Computed values

compound	system	theory	remark	result
zincblende gallium arsenide	arsenic-site tellurium neighboring arsenic-site oxygen (Te_As–O_As), charge +1, spin 1/2, about C1 symmetry, nucleus: As with 4 Ga at 2.42 to 2.46 Å, 2.46 Å from the atom with the most spin	HSE06 hybrid DFT	this charge is never the stable one; the isotropic part lacks core polarization; in a test radical the isotropic part was over 25% off the all-electron value	smallest-magnitude principal value of the ⁷⁵As hyperfine tensor 61.1 MHz; intermediate-magnitude principal value of the ⁷⁵As hyperfine tensor 65.0 MHz; principal HFCC A(⁷⁵As), greatest in magnitude 111 MHz
O vacancy with 2 added F atoms near the monoclinic HfO₂(001)/amorphous SiO₂ interface	distance from interface 1 into the amorphous SiO₂: 0.6 Å	HISS	one site in one model; a metastable level in HSE06; involves a charge at which the stack's own anions bond to each other; the same calculation in HSE06 missed its lab check	+2/+1 transition energy with respect to the valence-band top of monoclinic HfO₂ 1.76 eV
4H-silicon carbide	carbon-site sulfur neighboring carbon-site boron (S_C–B_C), 4H polytype, charge 0, C1 but nearly Cs symmetry, atom: the defect's B, with 4 Si as neighbours	r2SCAN meta-GGA	-	maximum eigenvalue of the atom's 3×3 on-site Hessian block (all other atoms frozen) 30.0 eV/Å²; second-largest eigenvalue of the single-atom Hessian (all other atoms frozen) 27.3 eV/Å²; smallest eigenvalue of the on-site force-constant matrix with all other atoms held fixed 24.5 eV/Å²
heavily doped GaAs (F-43m) with 3.12% substitution of Ga by Ti ([Ti] = 6.9×10²⁰ cm⁻³)	periodically repeated neutral impurity with -42m point symmetry, at the pure host's r2SCAN lattice constants, SOC not included	LAK on r2SCAN geometries	not checked against measurements; another form is close in energy, and other methods may prefer it	theoretical ⟨E_IB⟩ − E_V of the lowest majority-spin gap impurity band 0.48 eV; theoretical E_min(IB, majority spin) − E_VBM for the lowest in-gap impurity band 0.43 eV; theoretical maximum energy of the lowest majority-spin defect band in the gap above the valence band edge 0.51 eV; occupation of the lowest in-gap majority-spin impurity band 100 %; percentage of the lowest majority-spin impurity band in the gap residing on Ti 80 %; share on Ti's neighbours of the lowest majority-spin impurity band in the gap 4 %